Simulation summary

formula & symmetry & case & method & remark & result & observed \\
\hline
zinc-blende indium(III) phosphide & - & uniaxial strain ε = +0.8% along [110] & r2SCAN0 & - & computed lowest direct band-gap energy E$_{dir}$ 2.213 eV & unstrained InP (cubic (-43m), F-43m): band gap 1.35 eV \\
Cu$_{2}$Ga$_{2}$STe$_{3}$ & C2 & - & PBEsol & - & average electron effective mass 0.06 m_0 & - \\
Ta3Pd2 & I4/mmm & +2% biaxial strain in the (001) plane, other dimensions held & r2SCAN & without LO-TO splitting & highest optical phonon frequency at Γ 172 cm^-1 & - \\
Mg$_{2}$Pb$_{4}$S$_{5}$Se & Pmm2 & - & vdW-DF & - & average electron effective mass 0.28 m_0 & - \\